crystal	symmetry	case	theory	remark	highest-frequency Γ mode without LO–TO splitting [cm-1]
GaAl2Sb2As	P3m1, no. 156	(10-10) in-plane biaxial strain of +1%	PBE	without LO-TO splitting	333
PbSnSSe	Pmm2, no. 25	-	PET-OMat-S (machine-learned potential)	without LO-TO splitting	158
Ge3SiC2	P3m1, no. 156	-	GFN1-xTB (tight binding)	without LO-TO splitting	706
hcp zirconium	-	under uniaxial strain of +1% in the [0001] direction, other dimensions fixed	PBE	without LO-TO splitting	140